Computed values

r2SCAN meta-GGA predicts that monoclinic SrCa5 (space group Cm) has an atomization energy per atom of 2.05 eV/atom, a N(EF) of 0.33 per eV per atom and a γ_band of 4.74 mJ/(mol K²).

r2SCAN meta-GGA gives RbPu2O6 (space group P-1) an atomization energy per atom of 5.41 eV/atom and a ρ of 6.39 g/cm3.

r2SCAN+rVV10 predicts that Mg2ScI6 (space group P-1) has an atomization energy per atom of 3.07 eV/atom and a ρ of 4.56 g/cm3.

r2SCAN meta-GGA gives NaSr2AmTi4O12 (space group P-42m) an atomization energy per atom of 6.28 eV/atom and a ρ of 5.89 g/cm3.

r2SCAN meta-GGA predicts that orthorhombic Sr2Ga (space group Cmcm) has an atomization energy per atom of 2.46 eV/atom, a N(EF) of 0.83 per eV per atom, a γ_band of 5.85 mJ/(mol K²) and a ρ of 3.43 g/cm3.

r2SCAN meta-GGA gives CsTlNpF6 (space group P312) an atomization energy per atom of 4.69 eV/atom and a ρ of 5.05 g/cm3.

r2SCAN meta-GGA predicts that monoclinic CsK2Np2O7 (space group P2_1/m) has an atomization energy per atom of 5.36 eV/atom and a ρ of 6.31 g/cm3.